First-principles data

Formula  Space group  System  Method  Result
monoclinic Ga3InSe4  Cm, No. 8  uniaxially strained by +2.25% along [100], zero transverse strain  PET-OMAD-S+D3(BJ) (machine-learned potential)  strain energy 1.771 meV atom⁻¹; applied uniaxial stress (σ > 0 for tension) 0.979 GPa
rhombohedral Sc2O3  R3m, No. 160  uniaxial strain ε = -1% along [1-100]  rigid-ion Morse (force field)  strain energy 0.404 meV atom⁻¹; applied uniaxial stress (σ > 0 for tension) -1.035 GPa
rhombohedral Al2Ga3P3As2  R3m, No. 160  shear strain of +1.5% between the [0001] and [1-100] directions  PET-OMAD-S+D3(BJ) (machine-learned potential)  strain energy 0.545 meV atom⁻¹; shear stress τ 0.546 GPa
orthorhombic Ti3HfSi4  Pmmm, No. 47  uniaxial strain ε = -2.25% along [001]  MACE-MPA-0 (machine-learned potential)  strain energy 2.899 meV atom⁻¹; applied uniaxial stress (σ > 0 for tension) -2.717 GPa